At the r²SCAN+rVV10 level, tetragonal HfO2 (P42/nmc) whose cation sites are 6.25% Gd and 3.12% Ce and whose O sites are 1.56% vacant for charge compensation (stress-free, one quasi-random Hf29Gd2CeO63 cell) (remark: the tetragonal cell is distorted, and is tetragonal only on average) shows an effective coordination number (ECN) of O of 3.4 and an average bond length of O of 2.148 Å.
According to r²SCAN+rVV10, the antipolar Pbca phase of HfO2 with Al and Nb substituted on 3.12% and 3.12% of the cation sites, respectively (stress-free, one quasi-random Hf30AlNbO64 cell) has an effective coordination number (ECN) of O of 3.4 and an average bond length of O of 2.122 Å.